Calculated properties

Formula & Case & Method & Remark & Result \\
\hline
amorphous Si₃N₄ with surface densities of 4.3 NH₂ and 4.3 NH per nm² & (cyclopentadienyl)tris(dimethylamido)hafnium adsorbed on a full inhibitor layer of trichloro(propyl)silane (bound by Si(nPr)Cl3 + H* → SiC3H7Cl2* + HCl; 2.6 per nm²), A = 1.16 nm² per cell & transition-state theory on optB88-vdW//r2SCAN+rVV10 & not checked against measurements; one patch of a glass that a learned potential made; the slab has a lower form; with estimated vibrations & k_B T² d ln k_des/dT for molecular desorption at 250 °C 0.97 eV; log10 of the molecular desorption rate constant in s⁻¹ at 150 °C 7.6; log10 of the molecular desorption rate constant in s⁻¹ at 250 °C 9.8; log10 of the molecular desorption rate constant in s⁻¹ at 350 °C 11.3 \\
amorphous SiO₂ surface bearing 4.1 OH groups per nm² & tricarbonyl(cycloheptatriene)molybdenum adsorbed on a full inhibitor layer of (dimethylamino)trimethylsilane (bound by SiMe3(NMe2) + H* → SiC3H9* + C2H7N; 2.8 per nm²), less one molecule per cell,, A = 1.45 nm² per cell & transition-state theory on rev-vdW-DF2//r2SCAN+rVV10 & not checked against measurements; one patch of a glass that a learned potential made; the slab has a lower form; with estimated vibrations & k_B T² d ln k_des/dT for molecular desorption at 250 °C 0.58 eV; log10 of the molecular desorption rate constant in s⁻¹ at 150 °C 11.0; log10 of the molecular desorption rate constant in s⁻¹ at 250 °C 12.4 \\